{"compound": "exchange reaction Sn(CH3)Cl(g) + Al(CH3)3(g) → Sn(CH3)2(g) + Al(CH3)2Cl(g)", "method": "PW6B95-D3(BJ)//ωB97X-D3(BJ)", "remark": "not checked against measurements", "ΔHr(T = 298 K) [kJ mol⁻¹]": -4.9}
{"compound": "reaction Rh(MeCp)(chd)* → Rh(MeCp)* + chd* on Rh(100)", "system": "chd: 1,3-cyclohexadiene", "method": "harmonic transition-state theory on r²SCAN+rVV10//rev-vdW-DF2", "remark": "the same calculation in rev-vdW-DF2 missed its lab check on barriers; an adsorbed state has a lower form, perhaps behind a barrier; the path may rise further; only an estimate, as no saddle converged", "log10 of the forward rate constant in s⁻¹ at 200 °C": 8.3, "log10 of the forward rate constant in s⁻¹ at 300 °C": 9.0, "log10 of the forward rate constant in s⁻¹ at 400 °C": 9.5}
{"compound": "CHCC/RuAl(110) with mixed Al/Ru termination", "method": "RPBE//rev-vdW-DF2", "remark": "the same calculation in rev-vdW-DF2 missed its lab check", "E_f (vs. CH4(g), H2(g)) [eV]": 4.90}
{"compound": "pristine Ag(111)", "system": "ordered monolayer of the sulfonic acid C4H10O3S (R-SO3H → RSO3* + ½ H2, R = butyl)", "method": "optB88-vdW on rev-vdW-DF2 geometries", "remark": "this kind of calculation missed its lab check", "surface density that minimises the energy per adsorbed molecule (3.47, 3.97 and 4.63 compared) [molecules/nm²]": 3.97}